Relaxed structures from a DFT study of Cd on B's site at the As core of the 90° Shockley partial in BAs (F-43m)

They can include metastable forms and reference structures, such as a clean host or a free molecule. Learned potentials proposed many of the starting structures, and made any amorphous part.

The defect in the dipole's cell (As288B287Cd, charge -1), relaxed in r2SCAN:
576
Lattice="16.5858 -16.6472 0.0114 18.557 16.6472 -0.0169 0 0 13.5337" pbc="T T T"
As 17.332 -14.203 0.02
B 19.243 -13.497 0.021
As 13.302 -11.421 0.009
As 19.155 -11.427 0.014
B 15.25 -10.728 0.012
B 21.071 -10.709 0.01
As 9.289 -8.654 0.007
As 21.038 -8.659 0.008
As 15.209 -8.647 0.011
B 17.164 -7.965 0.011
As 17.177 -5.89 0.012
As 22.978 -5.934 0.004
B 24.924 -5.281 0.016
B 7.255 -5.163 0.007
B 13.266 -5.166 0.007
B 19.137 -5.21 0.01
As 24.95 -3.24 0.023
As 7.188 -3.073 0.001
As 13.34 -3.083 0.008
As 19.213 -3.136 0.01
B 26.91 -2.65 0.039
B 21.181 -2.465 0.005
B 3.212 -2.426 0.023
B 15.352 -2.414 0.011
As 15.567 -0.341 0.025
B 17.55 0.348 0.008
B 0.989 0.356 0.032
As 17.794 2.42 0.012
As 23.779 2.351 0.002
As 30.022 2.411 -0.002
As 6.493 2.487 0.005
As 12.064 2.552 0.025
B 19.786 3.113 0.011
B 25.873 3.089 -0.003
B 31.956 3.144 -0.005
B 14.001 3.175 0.011
As 14.078 5.224 0.011
As 19.894 5.189 0.009
B 16.022 5.901 0.008
B 21.878 5.873 0.011
B 27.859 5.88 -0.007
As 10.251 7.974 -0.005
As 16.054 7.961 0.007
As 21.908 7.961 0.006
B 12.19 8.637 0.018
B 17.994 8.659 0.003
B 23.875 8.664 0.007
As 12.177 10.678 0.034
As 17.975 10.731 0.001
As 23.857 10.759 0.001
B 14.099 11.377 -0.005
B 19.912 11.434 0
As 19.835 13.51 0
B 15.932 14.185 -0.01
As 27.156 -0.665 0.105
As 2.989 -0.336 0.065
B 6.742 0.394 0.076
B 11.601 0.57 0.297
B 9.949 0.565 0.991
As 29.427 -0.543 1.497
As 9.328 2.54 1.525
B 10.281 -5.115 1.647
As 10.302 -3 1.588
B 7.365 5.963 1.643
As 14.41 -14.207 1.704
B 16.336 -13.499 1.71
As 16.239 -11.428 1.705
As 22.042 -11.4 1.692
B 12.302 -10.71 1.701
B 18.173 -10.736 1.705
As 18.133 -8.668 1.703
As 23.931 -8.655 1.68
As 12.264 -8.626 1.696
B 8.294 -7.951 1.705
B 20.07 -7.98 1.701
B 25.874 -8.006 1.698
B 14.229 -7.942 1.704
As 25.866 -5.977 1.709
As 14.238 -5.858 1.706
As 20.076 -5.924 1.702
As 8.291 -5.828 1.694
B 22.014 -5.262 1.699
B 16.216 -5.187 1.706
As 22.068 -3.216 1.703
As 4.241 -3.099 1.715
As 16.292 -3.111 1.71
B 23.995 -2.58 1.712
B 29.679 -2.561 1.688
B 6.197 -2.362 1.727
B 12.385 -2.35 1.683
B 18.278 -2.43 1.704
As 24.027 -0.554 1.688
As 18.468 -0.356 1.698
B 20.464 0.332 1.678
B 14.69 0.364 1.727
B 33.223 0.352 1.679
As 14.9 2.438 1.704
As 20.748 2.402 1.695
As 3.642 2.454 1.705
As 26.948 2.713 1.719
B 16.864 3.123 1.704
B 22.792 3.067 1.697
B 5.519 3.193 1.687
B 28.984 3.15 1.685
B 11.178 3.305 1.685
As 16.967 5.195 1.699
As 22.867 5.162 1.699
As 28.905 5.227 1.687
As 11.205 5.307 1.693
B 24.868 5.844 1.71
B 13.144 5.932 1.699
B 18.93 5.889 1.698
As 13.159 7.968 1.705
As 18.967 7.966 1.696
As 24.88 7.964 1.699
B 15.089 8.656 1.697
B 20.925 8.663 1.695
As 15.069 10.713 1.695
As 20.909 10.747 1.693
B 16.989 11.421 1.69
B 22.861 11.462 1.694
As 16.911 13.491 1.683
B 18.824 14.202 1.688
As 18.611 16.293 1.694
B 27.79 -5.299 1.758
As 27.768 -3.256 1.802
As 12.726 -0.282 1.768
B 3.965 0.376 1.767
As 6.032 -0.264 1.866
Cd 26.262 0.451 2.077
As 9.844 -0.236 3.027
B 8.351 3.276 3.247
B 9.403 -2.295 3.289
As 32.254 -0.376 3.333
B 30.195 0.321 3.288
As 8.332 5.296 3.313
As 17.334 -14.203 3.4
B 19.244 -13.493 3.404
As 13.292 -11.432 3.393
As 19.153 -11.429 3.397
B 15.244 -10.737 3.397
B 21.072 -10.727 3.392
As 9.287 -8.658 3.399
As 15.207 -8.654 3.395
As 21.034 -8.674 3.391
B 17.162 -7.971 3.395
B 22.966 -7.994 3.38
B 11.259 -7.933 3.385
As 22.96 -5.96 3.392
As 17.176 -5.895 3.396
As 11.259 -5.82 3.369
B 24.902 -5.334 3.401
B 13.254 -5.151 3.398
B 19.134 -5.213 3.395
B 7.308 -5.103 3.396
As 24.894 -3.319 3.415
As 30.626 -3.202 3.397
As 13.307 -3.058 3.408
As 19.208 -3.141 3.396
As 7.295 -2.968 3.39
B 21.167 -2.467 3.394
B 3.194 -2.431 3.397
B 15.336 -2.407 3.407
As 21.308 -0.383 3.398
As 2.969 -0.339 3.411
As 15.546 -0.334 3.443
B 17.552 0.349 3.415
B 23.253 0.264 3.371
B 0.993 0.357 3.386
B 11.787 0.396 3.443
As 23.741 2.342 3.405
As 17.798 2.421 3.396
As 29.976 2.412 3.366
As 12.026 2.48 3.372
As 6.471 2.556 3.393
B 13.976 3.139 3.392
B 19.793 3.111 3.388
B 31.935 3.128 3.377
As 14.066 5.204 3.389
As 19.898 5.191 3.387
B 16.014 5.888 3.389
B 21.885 5.877 3.387
B 27.859 5.873 3.393
B 10.252 5.966 3.377
As 10.251 7.989 3.389
As 16.048 7.953 3.386
As 21.917 7.971 3.385
B 12.194 8.636 3.398
B 17.99 8.654 3.386
B 23.891 8.682 3.388
As 12.184 10.669 3.417
As 17.97 10.727 3.381
As 23.885 10.792 3.381
B 14.096 11.387 3.391
B 19.906 11.428 3.381
As 19.825 13.504 3.376
B 15.926 14.187 3.37
B 25.881 3.082 3.466
As 25.845 5.179 3.456
B 26.791 -2.63 3.582
B 6.925 0.562 3.692
As 26.437 -0.704 4.192
B 8.569 0.557 4.401
As 9.19 2.52 4.926
As 10.289 -3 5.04
As 24.145 -0.599 4.988
B 33.214 0.347 5.036
B 7.372 5.948 5.031
As 14.4 -14.213 5.084
B 16.331 -13.506 5.092
As 16.237 -11.432 5.09
As 22.039 -11.393 5.091
B 12.288 -10.739 5.087
B 18.172 -10.738 5.09
As 18.132 -8.669 5.088
As 23.936 -8.661 5.068
As 12.255 -8.645 5.078
B 8.29 -7.951 5.091
B 14.223 -7.955 5.085
B 20.07 -7.981 5.085
B 25.873 -7.998 5.091
As 25.872 -5.971 5.102
As 14.236 -5.869 5.084
As 20.076 -5.925 5.088
As 8.289 -5.833 5.085
B 22.015 -5.262 5.085
B 27.817 -5.343 5.139
B 16.215 -5.194 5.087
B 10.274 -5.116 5.066
As 22.051 -3.219 5.093
As 4.221 -3.118 5.081
As 16.296 -3.119 5.09
B 23.976 -2.614 5.098
B 29.653 -2.515 5.086
B 6.155 -2.366 5.079
B 18.28 -2.431 5.09
B 12.335 -2.345 5.121
As 18.47 -0.355 5.103
As 29.463 -0.416 5.052
B 20.437 0.339 5.091
B 3.846 0.372 5.115
B 14.572 0.37 5.148
As 14.885 2.437 5.092
As 20.733 2.41 5.084
As 3.639 2.46 5.085
B 16.859 3.119 5.085
B 22.764 3.089 5.077
B 28.966 3.099 5.096
B 5.523 3.212 5.089
B 11.129 3.175 5.059
As 11.177 5.232 5.063
As 16.966 5.193 5.081
As 22.854 5.18 5.084
As 28.886 5.188 5.081
B 13.123 5.896 5.08
B 18.93 5.884 5.079
B 24.843 5.894 5.111
As 13.149 7.944 5.085
As 18.966 7.961 5.076
As 24.868 7.988 5.093
B 15.085 8.636 5.077
B 20.924 8.656 5.077
As 15.071 10.692 5.073
As 20.904 10.739 5.072
B 16.99 11.417 5.071
B 22.854 11.448 5.072
As 16.917 13.491 5.063
B 18.832 14.201 5.067
As 18.627 16.293 5.053
As 27.805 -3.325 5.185
As 5.797 -0.285 5.169
As 12.493 -0.258 5.242
As 27.005 2.356 5.179
B 27.549 0.31 5.466
As 8.673 -0.265 6.404
As 11.269 -5.849 6.75
B 9.132 -2.324 6.664
As 21.397 -0.383 6.749
As 32.36 -0.377 6.742
B 23.436 0.291 6.727
B 30.417 0.295 6.713
As 23.751 2.364 6.748
B 8.348 3.253 6.66
As 8.324 5.278 6.717
As 17.335 -14.204 6.784
B 19.245 -13.496 6.787
As 13.291 -11.439 6.78
As 19.157 -11.425 6.782
B 15.243 -10.736 6.783
B 21.073 -10.707 6.778
As 9.282 -8.67 6.782
As 15.204 -8.654 6.779
As 21.042 -8.655 6.777
B 11.256 -7.956 6.767
B 17.161 -7.967 6.78
B 22.979 -7.971 6.763
As 17.175 -5.892 6.782
As 22.986 -5.924 6.775
B 24.934 -5.269 6.792
B 7.254 -5.161 6.776
B 13.261 -5.172 6.775
B 19.136 -5.208 6.78
As 24.965 -3.217 6.806
As 30.644 -3.23 6.76
As 7.187 -3.072 6.768
As 13.337 -3.086 6.777
As 19.21 -3.134 6.785
B 21.177 -2.459 6.78
B 3.212 -2.425 6.786
B 15.349 -2.415 6.78
As 2.991 -0.336 6.825
As 15.563 -0.341 6.795
B 17.544 0.349 6.782
B 0.992 0.355 6.789
B 6.741 0.394 6.842
As 17.793 2.421 6.779
As 30.008 2.374 6.777
As 6.493 2.486 6.771
As 12.064 2.551 6.791
B 25.827 3.024 6.798
B 19.786 3.115 6.776
B 31.946 3.129 6.774
B 14.001 3.174 6.776
As 25.846 5.146 6.782
As 14.079 5.221 6.774
As 19.891 5.191 6.775
B 10.252 5.939 6.753
B 16.022 5.9 6.772
B 21.875 5.873 6.776
B 27.842 5.854 6.769
As 10.254 7.967 6.762
As 16.055 7.96 6.77
As 21.906 7.962 6.773
B 12.198 8.617 6.785
B 17.995 8.658 6.767
B 23.871 8.671 6.78
As 12.192 10.648 6.804
As 17.976 10.73 6.764
As 23.854 10.763 6.77
B 14.107 11.366 6.762
B 19.912 11.433 6.764
As 19.836 13.51 6.762
B 15.943 14.177 6.756
B 26.918 -2.594 6.892
B 11.6 0.569 7.063
As 27.266 -0.594 7.261
B 9.948 0.565 7.758
As 29.522 -0.563 8.336
As 9.328 2.538 8.292
As 23.934 -8.657 8.447
B 10.279 -5.118 8.414
As 10.3 -3.002 8.355
B 12.382 -2.351 8.45
B 33.253 0.348 8.437
B 7.366 5.962 8.41
As 16.924 13.484 8.448
As 14.422 -14.212 8.47
B 16.344 -13.498 8.475
As 16.244 -11.426 8.472
As 22.043 -11.401 8.459
B 12.261 -10.778 8.47
B 18.178 -10.731 8.471
As 12.238 -8.666 8.463
As 18.14 -8.66 8.469
B 8.29 -7.954 8.473
B 14.213 -7.966 8.472
B 20.08 -7.966 8.468
B 25.877 -8.013 8.464
As 25.875 -5.986 8.475
As 14.227 -5.872 8.473
As 20.093 -5.902 8.47
As 8.288 -5.83 8.461
B 27.811 -5.345 8.519
B 16.209 -5.195 8.474
B 22.043 -5.225 8.467
As 22.106 -3.158 8.47
As 4.239 -3.096 8.481
As 16.287 -3.115 8.479
B 29.713 -2.597 8.469
B 24.059 -2.5 8.487
B 6.195 -2.361 8.494
B 18.274 -2.43 8.474
As 18.468 -0.355 8.469
As 24.224 -0.416 8.46
As 12.722 -0.282 8.535
B 20.469 0.336 8.45
B 3.964 0.376 8.532
B 14.685 0.365 8.495
As 26.737 2.316 8.536
As 14.899 2.439 8.472
As 20.744 2.407 8.464
As 3.644 2.454 8.471
B 28.881 2.98 8.464
B 16.863 3.125 8.471
B 22.785 3.072 8.465
B 5.52 3.192 8.453
B 11.179 3.302 8.452
As 28.832 5.123 8.457
As 16.966 5.196 8.466
As 22.861 5.166 8.465
As 11.207 5.303 8.46
B 24.861 5.844 8.481
B 13.147 5.922 8.465
B 18.928 5.89 8.465
As 13.167 7.952 8.471
As 18.965 7.966 8.462
As 24.876 7.966 8.467
B 15.094 8.649 8.463
B 20.923 8.663 8.462
As 15.078 10.704 8.461
As 20.908 10.748 8.459
B 16.997 11.416 8.457
B 22.858 11.467 8.46
B 18.832 14.2 8.452
As 18.629 16.292 8.454
As 27.811 -3.32 8.566
As 6.031 -0.264 8.632
B 26.176 0.28 8.702
As 9.842 -0.235 9.794
B 8.351 3.274 10.014
B 22.971 -7.987 10.144
B 11.252 -7.945 10.149
As 11.256 -5.827 10.133
B 9.401 -2.294 10.056
As 32.318 -0.378 10.1
B 23.313 0.295 10.138
B 30.314 0.312 10.064
As 29.991 2.386 10.131
As 12.026 2.48 10.14
B 31.942 3.125 10.135
As 8.333 5.294 10.079
B 10.253 5.962 10.143
B 23.886 8.691 10.15
As 23.882 10.797 10.145
B 19.907 11.428 10.15
As 19.827 13.503 10.145
B 15.949 14.179 10.139
As 17.341 -14.202 10.166
B 19.248 -13.491 10.17
As 13.292 -11.442 10.158
As 19.157 -11.426 10.163
B 15.244 -10.738 10.16
B 21.075 -10.723 10.157
As 9.281 -8.672 10.16
As 15.207 -8.657 10.16
As 21.04 -8.668 10.157
B 17.164 -7.968 10.16
As 17.179 -5.893 10.161
As 22.972 -5.949 10.155
B 24.913 -5.324 10.159
B 13.25 -5.156 10.164
B 19.14 -5.206 10.16
B 7.306 -5.1 10.161
As 24.926 -3.305 10.167
As 30.655 -3.221 10.171
As 13.304 -3.061 10.174
As 19.218 -3.134 10.16
As 7.294 -2.967 10.157
B 21.182 -2.451 10.159
B 3.195 -2.43 10.166
B 15.332 -2.408 10.173
As 21.349 -0.374 10.151
As 2.972 -0.339 10.179
As 15.542 -0.334 10.208
B 0.998 0.357 10.154
B 11.785 0.396 10.21
B 17.546 0.35 10.179
As 17.798 2.422 10.163
As 23.723 2.358 10.189
As 6.47 2.556 10.16
B 25.824 3.018 10.238
B 13.976 3.139 10.161
B 19.794 3.114 10.159
As 25.846 5.141 10.194
As 14.066 5.203 10.159
As 19.896 5.193 10.156
B 27.844 5.849 10.155
B 16.014 5.888 10.158
B 21.882 5.876 10.156
As 10.255 7.983 10.154
As 16.049 7.952 10.156
As 21.915 7.973 10.152
B 12.203 8.616 10.162
B 17.99 8.653 10.155
As 12.2 10.641 10.178
As 17.972 10.726 10.151
B 14.109 11.372 10.16
B 26.833 -2.621 10.256
As 26.542 -0.613 10.513
B 6.923 0.562 10.46
B 8.567 0.557 11.169
As 24.234 -0.561 11.74
As 9.189 2.52 11.693
As 14.409 -14.21 11.848
B 12.291 -10.737 11.848
As 23.936 -8.661 11.832
As 12.257 -8.643 11.841
B 14.225 -7.953 11.849
B 20.075 -7.976 11.849
As 14.237 -5.868 11.849
As 8.289 -5.832 11.848
B 22.028 -5.248 11.845
B 10.274 -5.116 11.83
As 22.078 -3.198 11.849
As 4.22 -3.118 11.85
As 10.289 -2.999 11.806
B 24.018 -2.581 11.844
B 29.665 -2.513 11.838
B 6.155 -2.365 11.847
As 29.53 -0.408 11.771
B 20.445 0.339 11.837
B 33.236 0.35 11.813
B 28.973 3.1 11.843
B 11.128 3.175 11.827
As 11.177 5.232 11.832
As 28.89 5.189 11.839
B 7.372 5.948 11.796
B 18.93 5.885 11.849
B 24.844 5.897 11.848
As 18.966 7.962 11.846
As 24.868 7.99 11.84
B 15.086 8.635 11.848
B 20.924 8.656 11.845
As 15.074 10.69 11.847
As 20.904 10.739 11.841
B 16.991 11.417 11.842
B 22.854 11.449 11.84
As 16.922 13.491 11.838
B 18.836 14.201 11.839
As 18.637 16.295 11.828
B 16.337 -13.503 11.855
As 16.241 -11.428 11.854
As 22.039 -11.393 11.857
B 18.175 -10.735 11.854
As 18.136 -8.665 11.853
B 25.874 -7.998 11.853
B 8.29 -7.95 11.85
As 25.873 -5.972 11.86
As 20.084 -5.916 11.851
B 27.819 -5.344 11.868
B 16.217 -5.193 11.851
As 27.812 -3.328 11.89
As 16.298 -3.117 11.854
B 18.283 -2.43 11.851
B 12.334 -2.344 11.887
As 18.475 -0.355 11.856
As 5.796 -0.285 11.939
B 27.608 0.293 11.932
B 3.844 0.372 11.886
B 14.572 0.371 11.914
As 27.012 2.348 11.9
As 14.885 2.437 11.861
As 20.736 2.411 11.857
As 3.639 2.46 11.853
B 16.859 3.119 11.853
B 22.768 3.088 11.868
B 5.523 3.212 11.857
As 16.965 5.194 11.85
As 22.856 5.18 11.854
B 13.123 5.896 11.851
As 13.149 7.945 11.858
As 12.492 -0.257 12.009
As 8.674 -0.265 13.172
B 9.133 -2.325 13.431
B 8.347 3.255 13.427
B 22.975 -7.977 13.526
B 11.265 -7.943 13.53
As 11.273 -5.842 13.514
As 30.629 -3.219 13.528
As 21.385 -0.388 13.492
As 32.348 -0.366 13.51
B 23.405 0.272 13.491
B 30.404 0.321 13.468
As 25.849 5.184 13.51
As 8.324 5.28 13.484
B 10.251 5.944 13.52
